Calculated properties

LiV2O5 [Pmn21] by r2SCAN+U with the gap of HSE06, with independent particles -> Im(ñ) of the film at 365 nm 0.04, refractive index n of the film at 365 nm 1.91
Li3CuNb4O12 [P1] by r²SCAN -> total (electronic + ionic) dielectric constant 42.5
O3-NaVO2 by r²SCAN (remark: the magnetic order is undecided) -> net magnetic moment μ 0.00 Bohr magnetons per atom
Ca3Si2P4 [P21/c] by r2SCAN+rVV10 -> density 2.56 g/cm³, energy relative to competing phases -69 meV/atom, cohesive energy 4.43 eV atom⁻¹
Ca2GaSn [Amm2], pair: Ga Sn by PET-MAD, in a cluster expansion on structures that the potential relaxed and DFT didn't -> fraction of antisite defects at 1000 K (ML potential cluster expansion) 50 %, energy of ordering from the cluster expansion of a machine-learned force field 9 meV/atom
ordered Ga0.2Al0.8Sb [Imm2] by r²SCAN -> ΔH_f -0.26 eV atom⁻¹
BaY2F8 [C2/m], (001) surface by r²SCAN -> surface energy 0.62 J/m^2
Ti3Si2 [P4/mbm] by optB86b-vdW -> ΔH_f -0.77 eV atom⁻¹
WRu4Ga3 [Im-3m] by rev-vdW-DF2 -> atomic volume 14.0 Å3/atom
VCo [Cmmm], ISPIN = 1 by r²SCAN -> density 7.97 g/cm³, cohesive energy 4.71 eV atom⁻¹, electronic DOS g(E_F) 1.226 per eV per atom
K2ZrTeO6 [Fm-3m] by r2SCAN+rVV10 -> maximum acousto-optical figure of merit n⁶p²/(ρv³) for longitudinal sound waves 1.76 10⁻¹⁵ s³/kg, Brillouin figure (n⁷p²/ρv)_max 32.6 10⁻⁹ m² s/kg, pressure derivative of the average refractive index (dn/dP) -2.70 10⁻³ per GPa, max. stress optical coefficient (SOC) 4.43 per TPa
BaLaCuTe3 [Pnma] by DD-r2SCANH with spin-orbit coupling -> DD-r²SCANH direct–fundamental gap difference E_g,dir − E_g 0.00 eV